With r²SCAN with HSE06 band edges, we obtain for Sn on Bi's site in Sr2BiScO6 [P21/c] (in the growth that favours it most) a formation energy at the VBM for charge state +3 of 1.18 eV, a formation energy at the VBM for charge state +1 of 0.70 eV, a formation energy at the VBM for charge state 0 of 1.06 eV and a formation energy at the VBM for charge state -1 of 2.05 eV.